Calculated properties

According to HSE06, the neutral sulfur vacancy (site 4 of 5) in a sheet of ordered W0.6Mo0.4S2 (30 atoms/cell) has a valence band maximum below the vacuum level of 6.06 eV. At the r2SCAN level, a cadmium-on-zinc substitution in monoclinic ZnWO4 (P2/c) (1/4 substitution) shows an a of 4.750 Å, a lattice parameter b of 5.791 Å, a lattice constant c of 4.957 Å, a mean dopant–neighbour distance over the 6 closest atoms of 2.236 Å and a change in average atomic volume of 3.717 %. At the HSE06 level, a neutral interstitial lithium atom in hexagonal Ge2Bi2Te5 (36-atom supercell, elemental reference states) (remark: doubtful: it includes the strain energy of another functional's geometry) shows a formation energy of -1.01 eV. At the HSE06 level, neutral zinc on the tin site in orthorhombic Mg3ZnSn2O8 (Imm2) (28 atoms/cell) shows a calculated largest gap near E_F of 2.561 eV, a calculated ε(lowest unoccupied) − ε(highest occupied) of 0.000 eV, a total spin magnetic moment of the cell of 2 Bohr magnetons and a largest atomic spin magnetic moment of 0.311 Bohr magnetons. According to HISS, a trigonal K2AgCoH6(11-20) slab (P-3m1) (8.4 Å slab) has an electron affinity χ of 1.80 eV. According to PBEsol+U, a zinc-on-aluminum substitution (site 1 of 2) in orthorhombic ScInAl2N4 (Pmm2) (1/8 substitution) has a calculated largest gap near E_F of 1.324 eV and a calculated ε(lowest unoccupied) − ε(highest occupied) of 0.000 eV. According to r2SCAN, the (110) surface of MnP-type PtGe (Pnma) (7.8 Å film) has a N(E) within ~0.2 eV of E_F of 0.381 states/eV per atom. According to WC, a rhombohedral W2Co3Ni3(10-10) slab (R32) (5.8 Å slab) (remark: doubtful: it includes the strain energy of another functional's geometry) has a surface energy σ of 3.39 J m-2.